Computed values

1. a shorted capacitor of polar (Pca21) Hf0.5Zr0.5O2 (001) between O-ended RuO2(100) electrodes, 8 cation planes thick, ordered alloy, rutile RuO2 strained to fit the film, abrupt single-domain model, polarization counted from cubic fluorite, with 1/2 N added for each outermost cation at its top interface, polarized toward the top interface: LDA on r²SCAN+rVV10 geometries (remark: not checked against measurements; sensitive to spin) out-of-plane electric field in the film (negative if it opposes the polarization) -1.7 MV/cm
2. a shorted capacitor of polar (Pca21) Hf0.5Zr0.5O2 (001) between W(110) electrodes, 8 cation planes thick, ordered alloy, bcc W strained to fit the film, abrupt single-domain model, polarization counted from cubic fluorite, with 1/2 O added and 1/2 H added for each outermost cation at its top interface, polarized away from the top interface: PBEsol on r²SCAN+rVV10 geometries (remark: not checked against measurements) out-of-plane electric field in the film (negative if it opposes the polarization) 2.2 MV/cm
3. polar o-phase (Pca21) Hf0.5Zr0.5O2 (111) layer between two grounded Pt (111) contacts, 6 cation planes thick, ordered alloy, fcc Pt strained to fit the film, abrupt single-domain model, polarization counted from cubic fluorite, with Si in place of all the outermost cations at its top interface, polarized away from the top interface: LDA on r²SCAN+rVV10 geometries (remark: not checked against measurements; an electrode reconstructed; rough, as the potential in the film isn't linear; the film became distorted at an interface) out-of-plane electric field in the film (negative if it opposes the polarization) -6.6 MV/cm
4. short-circuited TaC(111)/ZrO2(001)/TaC(111) capacitor with a polar Pca2_1 film and C-terminated electrodes, thickness: 8 cation planes, electrodes: TaC (B1) strained to the film, model: abrupt single-domain, P reference: cubic fluorite: LDA on r²SCAN+rVV10 geometries (remark: not checked against measurements; an electrode reconstructed) out-of-plane electric field in the film (negative if it opposes the polarization) 2.0 MV/cm
5. shorted parallel-plate capacitor made of (0001)-oriented WZ Ga0.67Sc0.33N and (001)-oriented, rhodium-terminated RhAl electrodes, RhAl of CsCl structure type constrained to the film's in-plane cell, ordered alloy 8 cationic layers thick with minority cations along zigzag chains, one domain, sharp interfaces: PBEsol on r²SCAN+rVV10 geometries (remark: not checked against measurements) out-of-plane electric field in the film (negative if it opposes the polarization) -2.5 MV/cm
6. shorted parallel-plate capacitor made of (0001)-oriented WZ Al0.86Sc0.14N and (111)-oriented, nitrogen-terminated NbN electrodes, single-domain film of 8 cation layers, zigzag-chain ordering of the minority cation, NaCl-type NbN coherently strained to the film: PBEsol on r²SCAN+rVV10 geometries (remark: not checked against measurements; an electrode reconstructed; an interface reacted) out-of-plane electric field in the film (negative if it opposes the polarization) -3.1 MV/cm
7. short-circuited IrO2(100)/Hf0.5Zr0.5O2(001)/IrO2(100) capacitor with a polar Pca2_1 film and O-terminated electrodes, 8 cation planes thick, ordered alloy, rutile IrO2 strained to fit the film, abrupt single-domain model, polarization counted from cubic fluorite, with 1 O added for each outermost cation at its top interface, polarized away from the top interface: PBEsol on r²SCAN+rVV10 geometries (remark: not checked against measurements; the film became distorted at an interface) out-of-plane electric field in the film (negative if it opposes the polarization) -10.5 MV/cm
8. short-circuited TiN(111)/ZrO2(001)/TiN(111) capacitor with a polar Pca2_1 film and Ti-terminated electrodes, 8 cation planes thick, rock-salt TiN strained to fit the film, abrupt single-domain model, polarization counted from cubic fluorite, with 1/2 F added for each outermost cation at its top interface, polarized away from the top interface: PBEsol on r²SCAN+rVV10 geometries (remark: not checked against measurements; a band edge is near the Fermi level in r2SCAN+rVV10, so carriers may spill into the film) out-of-plane electric field in the film (negative if it opposes the polarization) -2.1 MV/cm
9. short-circuited MoN(0001)/Hf0.5Zr0.5O2(001)/MoN(0001) capacitor with a polar Pca2_1 film and N-terminated electrodes, tFE = 8 cation layers, ordered alloy, MoN (NiAs type) strained to match the FE, single domain, abrupt electrode/FE interfaces, P = 0 for cubic fluorite: LDA on r²SCAN+rVV10 geometries (remark: not checked against measurements; the electrode is strained by up to 8.1%; an electrode reconstructed) out-of-plane electric field in the film (negative if it opposes the polarization) 3.7 MV/cm
10. slab of Pca2_1 HfO2(001) in contact on both sides with the Co face of short-circuited CoSi2(001) electrodes, single-domain film of 8 cation layers, abrupt interfaces, fluorite CoSi2 coherently strained to the film, cubic fluorite as the polarization reference: self-consistent HSE06 on r²SCAN+rVV10 geometries (remark: not checked against measurements; the electrode is strained by up to 5.6%; sensitive to the k-mesh; a hybrid is unreliable in the metal) out-of-plane electric field in the film (negative if it opposes the polarization) 10.4 MV/cm
11. (001)-oriented tetragonal P4mm PbTiO3 sandwiched between a SrO-terminated SrRuO3(001) bottom electrode and a SrO-terminated SrMoO3(001) top electrode, electrodes shorted, 17 cation planes thick, ending in TiO2, cubic perovskite SrRuO3 and cubic perovskite SrMoO3 strained to fit the film, abrupt single-domain model, polarized away from the top interface: r²SCAN+rVV10 (remark: not checked against measurements; carriers spilled into the film in r2SCAN+rVV10, so barriers and fields reflect a pinned band edge, not the interface) out-of-plane electric field in the film (negative if it opposes the polarization) -3.7 MV/cm
12. shorted ferroelectric capacitor of (001)-oriented Hf0.5Zr0.5O2 (space group Pca2_1) with LaO-terminated LaNiO3(001) electrodes, 8 cation planes thick, ordered alloy, cubic perovskite LaNiO3 strained to fit the film, abrupt single-domain model, polarization counted from cubic fluorite: RPBE on r²SCAN+rVV10 geometries (remark: not checked against measurements; the electrode is strained by up to 6.2%; an electrode reconstructed) out-of-plane electric field in the film (negative if it opposes the polarization) -2.0 MV/cm
13. (001)-oriented polar orthorhombic ZrO2 (space group Pca2_1) between short-circuited (110)-oriented molybdenum electrodes, 8 cation planes thick, bcc Mo strained to fit the film, abrupt single-domain model, polarization counted from cubic fluorite, with 1/2 H added for each outermost cation at its top interface, polarized toward the top interface: PBEsol on r²SCAN+rVV10 geometries (remark: not checked against measurements) out-of-plane electric field in the film (negative if it opposes the polarization) -0.4 MV/cm
14. shorted parallel-plate capacitor made of (0001)-oriented WZ Al0.67Sc0.33N and (111)-oriented, titanium-terminated TiN electrodes, 8 cation planes thick, ordered alloy with zigzag chains of the rarer cation, rock-salt TiN strained to fit the film, abrupt single-domain model, with Hf in place of all the outermost cations at its top interface, polarized toward the top interface: LDA on r²SCAN+rVV10 geometries (remark: not checked against measurements; the electrode is strained by up to 5.6%) out-of-plane electric field in the film (negative if it opposes the polarization) 1.8 MV/cm
15. wurtzite AlN(0001) film sandwiched between two Pd(001) electrodes under short-circuit boundary conditions, single-domain film of 8 cation layers, abrupt interfaces, fcc-Pd coherently strained to the film: RPBE on r²SCAN+rVV10 geometries (remark: not checked against measurements) out-of-plane electric field in the film (negative if it opposes the polarization) -2.6 MV/cm
16. tetragonal P4mm PbZr0.5Ti0.5O3(001) ferroelectric capacitor with Cu(001) electrodes under short-circuit boundary conditions, 16 cation planes thick, ending in (Zr,Ti)O2 below and PbO above, ordered alloy, fcc Cu strained to fit the film, single domain, polarized toward the top interface: r²SCAN+rVV10 (remark: not checked against measurements) out-of-plane electric field in the film (negative if it opposes the polarization) -1.5 MV/cm
17. a shorted capacitor of wurtzite Al0.67Sc0.33N (0001) between Mo(110) electrodes, 8 cation planes thick, ordered alloy with zigzag chains of the rarer cation, bcc Mo strained to fit the film, abrupt single-domain model, with 1 N removed and 1 O added for each outermost cation at its top interface, polarized toward the top interface: PBEsol on r²SCAN+rVV10 geometries (remark: not checked against measurements) out-of-plane electric field in the film (negative if it opposes the polarization) 0.1 MV/cm
18. (111)-oriented polar orthorhombic Hf0.5Zr0.5O2 (space group Pca2_1) between short-circuited (0001)-oriented ruthenium electrodes, 6 cation planes thick, ordered alloy, hcp Ru strained to fit the film, abrupt single-domain model, polarization counted from cubic fluorite, with Ge in place of all the outermost cations at its top interface, polarized away from the top interface: LDA on r²SCAN+rVV10 geometries (remark: not checked against measurements) out-of-plane electric field in the film (negative if it opposes the polarization) -2.7 MV/cm
19. short-circuited ZrB2(0001)/Hf0.5Zr0.5O2(001)/ZrB2(0001) capacitor with a polar Pca2_1 film and Zr-terminated electrodes, tFE = 8 cation layers, ordered alloy, ZrB2 (AlB2 type) strained to match the FE, single domain, abrupt electrode/FE interfaces, P = 0 for cubic fluorite: r²SCAN+rVV10 (remark: not checked against measurements; the film became distorted at an interface) out-of-plane electric field in the film (negative if it opposes the polarization) -4.1 MV/cm
20. wurtzite-phase Al0.86B0.14N (0001) layer between two grounded Ti (0001) contacts, monodomain film with 8 cation planes, chemically ordered with the minority cation in zigzag chains, lattice mismatch taken up by straining the hcp Ti: PBEsol on r²SCAN+rVV10 geometries (remark: not checked against measurements; an electrode reconstructed; an interface reacted) out-of-plane electric field in the film (negative if it opposes the polarization) 0.1 MV/cm
21. (111)-oriented polar orthorhombic ZrO2 (space group Pca2_1) between short-circuited (0001)-oriented ruthenium electrodes, 6 cation planes thick, hcp Ru strained to fit the film, abrupt single-domain model, polarization counted from cubic fluorite, with 1/2 H added for each outermost cation at its top interface, polarized toward the top interface: RPBE on r²SCAN+rVV10 geometries (remark: not checked against measurements) out-of-plane electric field in the film (negative if it opposes the polarization) 0.6 MV/cm
22. (001)-oriented polar orthorhombic Hf0.5Zr0.5O2 (space group Pca2_1) between short-circuited (110)-oriented molybdenum electrodes, 8 cation planes thick, ordered alloy, bcc Mo strained to fit the film, abrupt single-domain model, polarization counted from cubic fluorite, with W in place of all the outermost cations and 1 O added for each outermost cation at its top interface, polarized toward the top interface: PBEsol on r²SCAN+rVV10 geometries (remark: not checked against measurements) out-of-plane electric field in the film (negative if it opposes the polarization) -0.1 MV/cm
23. slab of Pca2_1 Hf0.5Zr0.5O2(001) in contact on both sides with the Si face of short-circuited CoSi2(001) electrodes, 8 cation planes thick, ordered alloy, fluorite-type CoSi2 strained to fit the film, abrupt single-domain model, polarization counted from cubic fluorite, with 1/2 O removed and 1/2 F added for each outermost cation at its top interface, polarized away from the top interface: PBEsol on r²SCAN+rVV10 geometries (remark: not checked against measurements; the electrode is strained by up to 5.1%) out-of-plane electric field in the film (negative if it opposes the polarization) 1.8 MV/cm